ZrRe2 (P6_3/mmc, No. 194) by PET-MAD-S 1.6 (machine-learned potential) => average volume per atom 18 Å³ per atom